First-principles data

PET-OMat-S (machine-learned potential) run on HgCdSTe (R3m, No. 160) finished: atomic volume = 31.6 Å^3/atom